| crystal | system | functional | remark | smallest of the three pseudocubic lattice parameters [Å] | intermediate pseudocubic lattice parameter [Å] | largest pseudocubic lattice parameter [Å] |
|---|---|---|---|---|---|---|
| antipolar orthorhombic (Pbca) HfO2 with Er on 18.8% of the cation sites and compensating vacancies on 4.69% of the O sites | stress-free, one quasi-random Hf26Er6O61 cell | PBEsol | not checked against measurements; a more distorted form of the stress-free antipolar phase is lower | 5.062 | 5.113 | 5.233 |
| HfO2:In,Ta (12.5 and 12.5 cat%, respectively) in the monoclinic P21/c phase | 0 GPa, Hf24In4Ta4O64 quasirandom supercell, single configuration | HSE06 | not checked against measurements | 5.120 | 5.160 | 5.307 |
| HfO2:Y,Nb (12.5 and 12.5 cat%, respectively) in the monoclinic P21/c phase | 0 GPa, Hf24Y4Nb4O64 quasirandom supercell, single configuration | LDA | not checked against measurements | 5.065 | 5.166 | 5.220 |
| ZrO2:La,W (6.25 and 3.12 cat%, respectively) in the monoclinic P21/c phase | 0 GPa, Zr29La2WO64 quasirandom supercell, single configuration | r2SCAN | not checked against measurements | 5.191 | 5.248 | 5.373 |
| Ga-doped m-ZrO2 (P21/c), 6.25 cat% Ga, with 1.56% compensating O vacancies | Zr30Ga2O63 SQS supercell, one configuration, matched to the polar phase's (111) plane at +3% biaxial strain, own lowest-energy orientation | PBEsol | not checked against measurements | 4.983 | 5.153 | 5.321 |
| antipolar orthorhombic (Pbca) Hf0.5Zr0.5O2 with Ti on 6.25% of the cation sites | clamped to the polar phase's (111) plane at +2% biaxial strain, in its own lowest orientation, one quasi-random Hf15Zr15Ti2O64 cell | PBEsol | not checked against measurements | 5.039 | 5.082 | 5.266 |
| polar orthorhombic (Pca21) HfO2 with Ca on 3.12% of the cation sites and compensating vacancies on 1.56% of the O sites | clamped to the polar phase's (111) plane at +2% biaxial strain, in its own lowest orientation, one quasi-random Hf31CaO63 cell | r2SCAN+rVV10 | not checked against measurements | 5.065 | 5.094 | 5.282 |
| HfO2:Gd,Ti (P21/c monoclinic), Gd on 6.25% and Ti on 3.12% of cation sites, compensating vacancies on 1.56% of O sites | 0 GPa, Hf29Gd2TiO63 quasirandom supercell, single configuration | LDA | not checked against measurements | 5.080 | 5.150 | 5.225 |
| tetragonal (P42/nmc) Hf0.5Zr0.5O2 with Sc on 6.25% of the cation sites and compensating vacancies on 1.56% of the O sites | clamped to the polar phase's (111) plane at 0% biaxial strain, in its own lowest orientation, one quasi-random Hf15Zr15Sc2O63 cell | r2SCAN+rVV10 | not checked against measurements | 5.061 | 5.062 | 5.176 |
| monoclinic (P21/c) ZrO2 with N on 3.12% of the anion sites and compensating vacancies on 1.56% of the O sites | clamped to the polar phase's (001) plane at +2% biaxial strain, in its own lowest orientation, Zr32O61N2 cell | r2SCAN+rVV10 | not checked against measurements | 5.161 | 5.166 | 5.372 |
| orthorhombic antipolar ZrO2 (space group No. 61, Pbca) containing gallium on 12.5% of its cation sites and charge-balancing oxygen vacancies on 3.12% of its O sites | 0 GPa, Zr28Ga4O62 quasirandom supercell, single configuration | r2SCAN | not checked against measurements | 5.031 | 5.080 | 5.220 |
| Hf0.5Zr0.5O2 in the tetragonal P42/nmc structure with Zn replacing 3.12% of the cations, charge-balanced by vacancies on 1.56% of the O sites | 0 GPa, Zr16Hf15ZnO63 quasirandom supercell, single configuration | HSE06 | not checked against measurements; the tetragonal cell is distorted, and is tetragonal only on average | 5.082 | 5.089 | 5.185 |
| Hf0.5Zr0.5O2 in the tetragonal P42/nmc structure with Er replacing 6.25% of the cations, charge-balanced by vacancies on 1.56% of the O sites | 0 GPa, Hf15Zr15Er2O63 quasirandom supercell, single configuration | PBEsol | not checked against measurements | 5.071 | 5.079 | 5.152 |
| tetragonal (P42/nmc) Hf0.5Zr0.5O2 with Ba on 3.12% of the cation sites and compensating vacancies on 1.56% of the O sites | clamped to the polar phase's (111) plane at +2% biaxial strain, in its own lowest orientation, one quasi-random Zr16Hf15BaO63 cell | r2SCAN | not checked against measurements; the tetragonal cell is distorted, and is tetragonal only on average | 5.150 | 5.178 | 5.212 |
| tetragonal (P42/nmc) Hf0.5Zr0.5O2 doped with W on 12.5% of the cation sites and charge-compensating vacancies on 6.25% of the cation sites | 0 GPa, Zr14Hf12W4O64 quasirandom supercell, single configuration | r2SCAN+rVV10 | not checked against measurements; the tetragonal cell is distorted, and is tetragonal only on average | 5.071 | 5.120 | 5.144 |
| Ge-doped t-Hf0.5Zr0.5O2 (P42/nmc, 6.25% Ge on cation sites) | Hf15Zr15Ge2O64 SQS supercell, one configuration, matched to the polar phase's (001) plane at -3% biaxial strain, own lowest-energy orientation | LDA | not checked against measurements; the tetragonal cell is distorted, and is tetragonal only on average | 4.827 | 5.058 | 5.209 |
| Sc-doped monoclinic ZrO2 (P21/c) with 6.25% of cation sites doped, charge-compensating O vacancies on 1.56% of O sites and uncompensated O vacancies on a further 3.12% | 0 GPa, Zr30Sc2O61 quasirandom supercell, single configuration | PBEsol | not checked against measurements | 5.131 | 5.189 | 5.290 |
| HfO2 + 3.12 at.% Sn (cation basis), orthorhombic Pbca, antipolar | 0 GPa, Hf31SnO64 quasirandom supercell, single configuration | LDA | not checked against measurements | 4.950 | 5.002 | 5.176 |
| monoclinic (P21/c) ZrO2 with Al on 6.25% of the cation sites and V on 6.25% of the cation sites | stress-free, one quasi-random Zr28Al2V2O64 cell | r2SCAN | not checked against measurements | 5.122 | 5.139 | 5.362 |
| antipolar orthorhombic Hf0.5Zr0.5O2 (space group Pbca) with substitutional tin at 6.25% of cation sites and charge-uncompensated vacancies at 1.56% of O sites | 0 GPa, Hf15Zr15Sn2O63 quasirandom supercell, single configuration | r2SCAN+rVV10 | not checked against measurements | 5.002 | 5.076 | 5.245 |
| tetragonal (P42/nmc) HfO2 with Y on 12.5% of the cation sites, Ce on 6.25% of the cation sites and compensating vacancies on 3.12% of the O sites | stress-free, one quasi-random Hf26Y4Ce2O62 cell | r2SCAN+rVV10 | the tetragonal cell is distorted, and is tetragonal only on average | 5.118 | 5.119 | 5.174 |
| Si-doped t-HfO2 (P42/nmc, 3.12% Si on cation sites) | 0 GPa, Hf31SiO64 quasirandom supercell, single configuration | r2SCAN+rVV10 | not checked against measurements | 5.039 | 5.039 | 5.177 |
| Sn-doped t-ZrO2 (P42/nmc, 6.25% Sn on cation sites) | 0 GPa, Zr30Sn2O64 quasirandom supercell, single configuration | LDA | not checked against measurements | 5.033 | 5.036 | 5.122 |
| antipolar orthorhombic (Pbca) HfO2 with Ca on 6.25% of the cation sites and compensating vacancies on 3.12% of the O sites | stress-free, one quasi-random Hf30Ca2O62 cell | PBEsol | not checked against measurements | 4.992 | 5.085 | 5.235 |
| monoclinic P21/c phase of Hf0.5Zr0.5O2 with 3.12% uncompensated vacancies on the O sublattice | Hf16Zr16O62 SQS supercell, one configuration, matched to the polar phase's (111) plane at 0% biaxial strain, own lowest-energy orientation | LDA | not checked against measurements; the monoclinic phase is strongly distorted | 5.033 | 5.134 | 5.310 |
| Ba-doped m-HfO2 (P21/c), 3.12 cat% Ba, with 1.56% compensating O vacancies | Hf31BaO63 SQS supercell, one configuration, matched to the polar phase's (001) plane at -3% biaxial strain, own lowest-energy orientation | PBEsol | not checked against measurements | 4.870 | 5.091 | 5.396 |
| HfO2 in the tetragonal P42/nmc structure with Gd replacing 6.25% of the cations, charge-balanced by vacancies on 1.56% of the O sites | Hf30Gd2O63 SQS supercell, one configuration, matched to the polar phase's (111) plane at -3% biaxial strain, own lowest-energy orientation | r2SCAN | not checked against measurements; the tetragonal cell is distorted, and is tetragonal only on average | 5.127 | 5.149 | 5.286 |
| tetragonal (P42/nmc) HfO2 with Er on 6.25% of the cation sites and compensating vacancies on 1.56% of the O sites | clamped to the polar phase's (001) plane at -2% biaxial strain, in its own lowest orientation, one quasi-random Hf30Er2O63 cell | LDA | not checked against measurements | 4.891 | 5.063 | 5.089 |
| t-Hf0.5Zr0.5O2 (P42/nmc) | Hf16Zr16O64 SQS supercell, one configuration, matched to the polar phase's (001) plane at -3% biaxial strain, own lowest-energy orientation | r2SCAN | not checked against measurements | 4.899 | 5.109 | 5.259 |
| antipolar orthorhombic (Pbca) HfO2 with Zr on 50% of the cation sites, with the dopants filling adjacent cation planes in turn, normal to the polar phase's c axis | fully relaxed Hf16Zr16O64 supercell | r2SCAN+rVV10 | - | 5.012 | 5.066 | 5.239 |
| Hf0.5Zr0.5O2 in the tetragonal P42/nmc structure with Bi replacing 18.8% of the cations, charge-balanced by vacancies on 4.69% of the O sites | 0 GPa, Hf13Zr13Bi6O61 quasirandom supercell, single configuration | r2SCAN | not checked against measurements; the tetragonal cell is distorted, and is tetragonal only on average | 5.183 | 5.187 | 5.224 |
| antipolar orthorhombic Pbca ZrO2 | epitaxial constraint: polar phase (111), biaxial strain -3%, orientation chosen by lowest energy for this phase | r2SCAN+rVV10 | not checked against measurements | 4.994 | 5.024 | 5.201 |